We ran MS2 on a sheet of WMoSe4 and found that its ionisation energy is 5.41 eV. We ran MACE-MPA-0+D3(BJ) (machine-learned potential) on Ga$_2$SeS [P6$_3$mc, hexagonal] (-0.75% (0001) biaxial strain) and found that its volume per atom is 23.4 Å³ per atom. When BiSb$_3$Se$_2$Te$_4$ [R3m, rhombohedral] (+1% (0001) biaxial strain) is calculated with PBE+D3(BJ), the volume per atom is 30.4 Å³ per atom. We ran PET-MAD-S 1.6 (machine-learned potential) on ZrCuSi$_2$ [P4/nmm, tetragonal] (-1% (001) biaxial strain) (remark: without LO-TO splitting) and found that its highest Γ-point phonon frequency is 372 cm-1. We ran DFT (LDA) on SbS [P63/mmc] and found that its formation enthalpy is -0.09 eV/atom. When Al$_2$PAs [R3m, rhombohedral] is calculated with PBE+D3(BJ), the CBM effective mass is 0.33 m_e. We ran PET-OMat-S+D3(BJ) (machine-learned potential) on TiSn$_2$S$_6$ [P-3m1, trigonal] and found that its volume per atom is 21.4 Å³ per atom. We ran r²SCAN+rVV10 on In$_2$B$_3$N$_3$As$_2$ [R3m, rhombohedral] (external pressure of 4.5 GPa) (remark: doubtful) and found that its density of states within about 0.2 eV of the Fermi energy is 0.143 states/eV per atom.